Simulation summary

1. magnesium hexafluorostannate (MgSnF6) (P-31c, No. 163): SevenNet-0 (machine-learned potential) bulk modulus 29 GPa
2. Cs6OTe2 (P-3m1, No. 164), external pressure of 0.5 GPa: DFT-r2SCAN onset of strong absorption (10 per μm) 3.094 eV, reflectance at 589 nm 15.78 %, refractive index at 589 nm 2.318, extinction coefficient at 589 nm 0.001, refractive index at 193 nm 1.396, extinction coefficient at 193 nm 0.924